Computed values

We ran revPBE0 on C10F8 in P21/c and found that its calculated bandgap energy is 4.75 eV.